First-principles data

| compound | system | method | remark | work function change upon coating [eV] |
|---|---|---|---|---|
| unmodified copper (111) | ordered monolayer of the phosphonic acid C4H11O3P (R-PO(OH)2 → RPO3* + H2, R = butyl), grafting density 3.64 molecules/nm², 1 per simulation cell | optB88-vdW on rev-vdW-DF2 geometries | this kind of calculation missed its lab check; such changes were mostly too negative; noisy by about 0.05 eV | -0.67 |